α-alumina in R3̄c, Ir at the Al position, net spin moment: 3 μB for charge +3, 2 μB for charge +2 / HISS (remark: such values missed their lab check) / vertical emission energy if radiative (electron capture at charge +3): 7.91 eV / vertical photoionization energy (hole release from charge +3): 1.53 eV
elementary step H₂O(ads) + Cl(ads) → HCl(ads) + OH(ads) on CsCl-type RuSi(110) with Ru/Si termination / harmonic transition-state theory on optB88-vdW//rev-vdW-DF2 (remark: the same calculation in rev-vdW-DF2 missed its lab check on barriers) / log10 of the forward rate constant in s⁻¹ (200 °C, per site at unit coverages): 10.0 / log10 of the forward rate constant in s⁻¹ (300 °C, per site at unit coverages): 10.6 / log10 of the forward rate constant in s⁻¹ (400 °C, per site at unit coverages): 11.1 / log10 of the backward rate constant in s⁻¹ (300 °C, per site at unit coverages): 13.1
a-GaZnO (Ga:Zn = 2:1), Ga atom (bonded to 4 O at 1.80 to 1.93 Å) (the higher in coupling of 2 such), melt-quench model no. 2, without defects / LAK on r2SCAN geometries (remark: such values missed their lab check; a learned potential made the glass) / quadrupole coupling C_Q of ⁷¹Ga: 12.9 MHz
the gas-phase reaction WCl5 + NH3 → WCl4(NH2) + HCl / ωB97M(2)//PBE0-D3(BJ) (remark: not checked against measurements; spin-orbit coupling is treated only roughly; the barrier from the reactants' complex may be much higher) / activation enthalpy at 298 K (one step, from separated reactants): 14.1 kJ/mol